[PET-MAD-S 1.6 (machine-learned potential)] ZnCd₄S₅ (I-4, #82): elastic constant C44 = 27.88 GPa, highest zone-centre vibration of the computed cell = 305.7 cm⁻¹, Poisson's ratio (Hill average) = 0.367, longitudinal speed of sound in a polycrystal = 4.346 km/s, transverse speed of sound in a polycrystal = 1.990 km/s, elastic Debye temperature = 231.2 K
[MACE-MPA-0 (machine-learned potential)] FeRhAl2 (P4/mmm): elastic constant C44 = 131.3 GPa, Poisson's ratio (Hill average) = 0.248, longitudinal speed of sound in a polycrystal = 7.076 km/s, transverse speed of sound in a polycrystal = 4.096 km/s, elastic Debye temperature = 582.2 K
[PBEsol] BaSrSn2F12 (R-3m): elastic constant C44 = 16.84 GPa, highest zone-centre vibration of the computed cell = 573.0 cm⁻¹, median energy of the optical transitions = 12.59 eV, Poisson's ratio (Hill average) = 0.350, longitudinal speed of sound in a polycrystal = 4.075 km/s, transverse speed of sound in a polycrystal = 1.958 km/s
[PET-OMAD-S (machine-learned potential)] Pb2Cd2SnSe5 (R-3m): elastic constant C44 = 29.49 GPa, Poisson's ratio (Hill average) = 0.332, longitudinal speed of sound in a polycrystal = 3.334 km/s, transverse speed of sound in a polycrystal = 1.671 km/s, elastic Debye temperature = 189.7 K
[rev-vdW-DF2] H₃SBr (R3m, #160): elastic constant C44 = 11.45 GPa, Poisson's ratio (Hill average) = 0.271
[PET-MAD-S 1.6 (machine-learned potential)] Ti₆CuTe₂ (P-62m, #189): elastic constant C44 = 68.36 GPa, Poisson's ratio (Hill average) = 0.286, longitudinal speed of sound in a polycrystal = 5.668 km/s, transverse speed of sound in a polycrystal = 3.101 km/s, elastic Debye temperature = 395.5 K
[PBEsol] CrPt₇ (Fm-3m, #225): elastic constant C44 = 98.44 GPa, largest spin moment on one atom = 2.972 μB, Poisson's ratio (Hill average) = 0.361
[PBEsol] ScGe₂TaO₈ (I-4m2, #119): elastic constant C44 = 88.49 GPa, highest zone-centre vibration of the computed cell = 909.9 cm⁻¹, Poisson's ratio (Hill average) = 0.316, longitudinal speed of sound in a polycrystal = 7.324 km/s, transverse speed of sound in a polycrystal = 3.796 km/s, elastic Debye temperature = 565.7 K
[r2SCAN] HfCo₄As₂ (P4₂/mnm, #136) (remark: doubtful): elastic constant C44 = 83.32 GPa, Poisson's ratio (Hill average) = 0.305, longitudinal speed of sound in a polycrystal = 5.302 km/s, transverse speed of sound in a polycrystal = 2.809 km/s, elastic Debye temperature = 395.1 K
[PET-MAD-S 1.6 (machine-learned potential)] RaGaAs (P3m1, #156): elastic constant C44 = 24.41 GPa, Poisson's ratio (Hill average) = 0.355, longitudinal speed of sound in a polycrystal = 2.887 km/s, transverse speed of sound in a polycrystal = 1.370 km/s, elastic Debye temperature = 146.6 K
[SevenNet-l3i5 (machine-learned potential)] Sc₂InSi₂ (P4/mbm, #127): elastic constant C44 = 42.72 GPa, highest zone-centre vibration of the computed cell = 407.1 cm⁻¹, Poisson's ratio (Hill average) = 0.330, longitudinal speed of sound in a polycrystal = 5.439 km/s, transverse speed of sound in a polycrystal = 2.739 km/s, elastic Debye temperature = 342.2 K
[PBEsol] MnGa₁₂ (Im-3, #204): elastic constant C44 = 49.23 GPa, largest spin moment on one atom = 0.584 μB, Poisson's ratio (Hill average) = 0.239, longitudinal speed of sound in a polycrystal = 4.433 km/s, transverse speed of sound in a polycrystal = 2.598 km/s, elastic Debye temperature = 340.7 K